DFT results

Calculations on a Zr_Mn[0] center in Na2MnZrSe4 [P2/m, monoclinic] (periodic cell with 32 atoms) with r2SCAN (remark: not the ground state; doubtful: the moment doesn't fit the electron count, so bands are partly filled on this k-mesh) yield a total spin magnetic moment of the cell of 13.29 μB and a largest local spin magnetic moment μ_spin of 4.539 μB.
Calculations on Cd substituting for La (site 1 of 2) in cubic La2O3 [Ia-3] (1 in 16) with LDA yield a total spin magnetic moment of the cell of 0.999 μB and a largest local spin magnetic moment μ_spin of 0.101 μB.
With AM05, we obtain for an O_N center (next to 1 Ge and 3 Si) in ordered Sn0.5GeSi1.5N4 [R-3m, rhombohedral] (site fraction 1/16) (remark: doubtful: the moment doesn't fit the electron count, so bands are partly filled on this k-mesh) a total spin magnetic moment of the cell of 0.560 μB and a largest local spin magnetic moment μ_spin of 0.189 μB.
Calculations on a Be_Bi center in Bi2O2Se (bismuth oxyselenide) [I4/mmm, tetragonal] (site fraction 1/10) with HSE06 (remark: doubtful) yield a total spin magnetic moment of the cell of 0.000 μB and a largest local spin magnetic moment μ_spin of 0.000 μB.
With HSE06, we obtain for a Si_P center in a sheet of RhPCl2 (site fraction 1/9) a total spin magnetic moment of the cell of 1 μB.
Calculations on a Ti_Ni center in Ba3NiO4 [R-3c, rhombohedral] (site fraction 1/4) with BLYP yield a total spin magnetic moment of the cell of 6 μB.
With HISS, we obtain for Fe substituting for Ru in RuI3 [P63/mcm] (1 in 6) a total spin magnetic moment of the cell of 6 μB and a largest local spin magnetic moment μ_spin of 3.975 μB.
With r2SCAN, we obtain for a V_Cd[0] center in ordered Cd0.5Zn0.5O [I-42d, tetragonal] (periodic cell with 32 atoms) a total spin magnetic moment of the cell of 2 μB and a largest local spin magnetic moment μ_spin of 0.394 μB.
With PBEsol, we obtain for Ti substituting for V in LiVN2 [I-42d] (1 in 10) (remark: doubtful) a total spin magnetic moment of the cell of 0.388 μB and a largest local spin magnetic moment μ_spin of 0.021 μB.
Calculations on zinc incorporated on the boron sublattice (4-fold site) in KB₃H₈ [P2₁/m, monoclinic] (16.7% Zn substitution) with PBEsol yield a total spin magnetic moment of the cell of 1 μB and a largest local spin magnetic moment μ_spin of 0.187 μB.
Calculations on a V_Li[0] center in a sheet of LiSnBr3 (periodic cell with 20 atoms) with PBEsol (remark: doubtful) yield a total spin magnetic moment of the cell of 0.320 μB and a largest local spin magnetic moment μ_spin of 0.040 μB.
Calculations on a Si_P center in epsilon-vanadyl phosphate [Cc, monoclinic] (site fraction 1/4) with PBEsol yield a total spin magnetic moment of the cell of 1 μB and a largest local spin magnetic moment μ_spin of 0.075 μB.
Calculations on C substituting for O (site 1 of 2) in orthorhombic LaGaO3 [Pnma] (1 in 24) with PBEsol yield a total spin magnetic moment of the cell of 2 μB.
With HISS, we obtain for a Te_Fe center in Fe2O3 (ferric oxide) [R-3c, rhombohedral] (site fraction 1/16) a total spin magnetic moment of the cell of 72 μB and a largest local spin magnetic moment μ_spin of 4.239 μB.
Calculations on a neutral Tl vacancy in CsTlO2 [R-3m] (28-atom cell) with PBEsol+D3(BJ) yield a total spin magnetic moment of the cell of 3 μB and a largest local spin magnetic moment μ_spin of 0.310 μB.
With r2SCAN+rVV10, we obtain for a V_Rb[0] center in RbK4CuSb2 [R-3m, rhombohedral] (periodic cell with 32 atoms) a total spin magnetic moment of the cell of 1 μB and a largest local spin magnetic moment μ_spin of 0.041 μB.
With PBEsol, we obtain for P substituting for Se (site 3 of 4) in Cd3HgSe4 [Pm] (6.25% P) (remark: doubtful) a total spin magnetic moment of the cell of 0.120 μB and a largest local spin magnetic moment μ_spin of 0.019 μB.
Calculations on a Cd_In center (site 3 of 5) in ordered In0.625Ga0.375Se0.625S0.375 [Cm, monoclinic] (10% Cd-doped) with r2SCAN+rVV10 (remark: doubtful: the moment doesn't fit the electron count, so bands are partly filled on this k-mesh) yield a total spin magnetic moment of the cell of 0.577 μB and a largest local spin magnetic moment μ_spin of 0.037 μB.
With r2SCAN+rVV10, we obtain for a Sn_P center in CsMg4PAs2 [P4/mmm, tetragonal] (site fraction 1/4) a total spin magnetic moment of the cell of 1 μB and a largest local spin magnetic moment μ_spin of 0.187 μB.
Calculations on a Pt_Bi center in rhombohedral perovskite BiAlO3 (site fraction 1/8) with vdW-DF-cx yield a total spin magnetic moment of the cell of 1 μB and a largest local spin magnetic moment μ_spin of 0.572 μB.
Calculations on a W_Nb center in La3NbO7 [C2221, orthorhombic] (site fraction 1/4) with r2SCAN+D3(BJ) yield a total spin magnetic moment of the cell of 1 μB and a largest local spin magnetic moment μ_spin of 0.469 μB.
With LDA, we obtain for P substituting for O (site 2 of 4) in Ga2GeO5 [Pnnm] (1 in 20) a total spin magnetic moment of the cell of 1 μB and a largest local spin magnetic moment μ_spin of 0.720 μB.
With r2SCAN, we obtain for a neutral O vacancy (4-fold site) in BaTa2O6 [P4/mmm] (36-atom cell) (remark: doubtful: the moment doesn't fit the electron count, so bands are partly filled on this k-mesh) a total spin magnetic moment of the cell of 1.482 μB and a largest local spin magnetic moment μ_spin of 0.130 μB.
Calculations on an Au_Mo center (site 1 of 2) in beta-magnesium molybdate (site fraction 1/4) with r2SCAN yield a total spin magnetic moment of the cell of 3 μB and a largest local spin magnetic moment μ_spin of 0.750 μB.